First-principles data

reduced-density amorphous InGaZnO₄ (ρ = 5.24 g cm⁻³), In atom (bonded to 5 O; 3.05 Å from the defect) at interstitial H (charge -1; as a hydroxyl; nearest metals Zn at 2.3 Å, Zn at 2.6 Å, In at 2.9 Å, In at 3.0 Å and In at 3.3 Å) by r2SCAN meta-GGA (remark: not checked against measurements; a learned potential made the glass; metals trap two of the electrons, and in HSE06 such forms are almost never as stable as charge +1; without the cell's charged background, about 0.2 eV higher per unit of positive charge; with the core hole its sign may differ) => initial-state indium 1s core-electron binding energy minus its mean value in the film without defects -0.22 eV, initial-state indium 1s core-electron binding energy minus that of the same atom without the defect 0.17 eV
amorphous form of In₂O₃, O atom (bonded to 4 In at 2.15 to 2.38 Å), defect-free, quenched sample 4 by HSE06 on r2SCAN geometries (remark: such values missed their lab check; a learned potential made the glass) => ¹⁷O quadrupole coupling constant (C_Q) -2.78 MHz
alpha-aluminum oxide in R-3c, zinc-on-aluminum substitution adjacent to a missing oxygen atom (ZnAl–VO), charge +1, atom: O with 3 Al at 1.80 to 1.97 Å and 1 Zn at 2.10 Å, 2.1 Å from the defect by r2SCAN ΔSCF (remark: such values missed their lab check) => O 1s BE shift vs. pristine crystal 0.10 eV, O 1s BE shift due to initial-state effects, relative to the perfect lattice 0.36 eV, final-state term of the O 1s CLS (referenced to the defect-free bulk) -0.26 eV
gallium(III) nitride, native nitrogen interstitial (Nᵢ), in its lowest form at each charge by DD-r2SCAN (remark: not checked against measurements) => acceptor ionization energy (0/−1) 2.87 eV, pressure coefficient of the (0/-1) charge transition level with respect to the valence band edge 3 meV/GPa, d[EC − ε(0/-1)]/dP 35 meV/GPa
gas-phase silyl group transfer between ZrCl₄ and SiH₂Cl₂ producing Zr(SiHCl₂)Cl₃ and HCl by PW6B95-D3(BJ)//ωB97X-D3(BJ) (remark: not checked against measurements; the saddle lies below the separated products) => enthalpy of activation at 298 K (singlet pathway, from separated reactants) 176.2 kJ mol⁻¹
amorphous In-Ga-Zn oxide (In:Ga:Zn = 5:1:3), Zn atom (with a share of the trapped electrons; neighbours O at 1.97, 1.97 and 2.03 Å; nearest metal In at 2.56 Å; 4.59 Å from the defect) at interstitial H (charge -1; as a hydroxyl; nearest metals Zn at 2.7 Å, In at 2.8 Å, In at 2.8 Å, In at 2.8 Å and Zn at 2.9 Å) by r2SCAN meta-GGA (remark: a learned potential made the glass; it may ionize in a larger cell; metals trap two of the electrons, and in HSE06 such forms are almost never as stable as charge +1; includes a lasting rearrangement of the glass) => additional s electron count in the atom's sphere compared with its defect-free value 0.06
InP (F-43m) at a substitutional C doping level of 6.1×10²⁰ cm⁻³ (P-site dopant fraction x = 3.12%), periodic array of neutral dopants, at the undoped r2SCAN+rVV10 lattice by r2SCAN meta-GGA (remark: not checked against measurements) => SOC-induced change in E_VBM − EF (undoped host, rigid-band approximation, same hole concentration) 0.028 eV
pristine Si(001)(2×1), band of the antisymmetric Ge-H stretch of GeH3 bonded to Si (2 modes per cell) at the reacting site after the step GeH4(g) → GeH3* + H* (at the two atoms of one dimer (bare Si and bare Si)), 2.4 nm² cell by DFT (PBEsol) (remark: the product may have lower forms) => ⟨d⟩ of the stretching bonds 1.536 Å